First-principles data

Ti8MoGa2 (Immm)
functional: r2SCAN meta-GGA
mean Bader charge (Ti): 0.76 e
mean Bader charge (Mo): -2.39 e
mean Bader charge (Ga): -1.83 e

Sr3Ir7Ga2 (R-3m)
functional: r2SCAN meta-GGA
mean Bader charge (Sr): 1.35 e
mean Bader charge (Ir): -0.75 e
mean Bader charge (Ga): 0.58 e